crystal, system, method, remark, equilibrium charge state for EF = E_VBM of 4H-SiC [e], equilibrium charge state at EF = EC in 4H-SiC [e]
Si occupying one C site near the interface between (1-100)-oriented 4H-SiC and its SiO2 overlayer, "in 4H-SiC, d = 1.0 Å from interface 2, site CN = 4 (Si)", TASK, one site in one model; shallow levels aren't counted, 1, 0.00